Formula, Symmetry, Theory, Result
TaMnPt2, "P4/mmm, No. 123", DFT (r2SCAN), PDOS(E_F) of tantalum 5d orbitals per eV per atom of Ta 0.35; PDOS(E_F) of manganese 3d orbitals per eV per atom of Mn 0.29; PDOS(E_F) of platinum 5d orbitals per eV per atom of Pt 0.14
Ni2RhZn3, "Cmmm, No. 65", DFT (r2SCAN), real permittivity ε′ at 633 nm -5.8; Im(ε) at 633 nm 19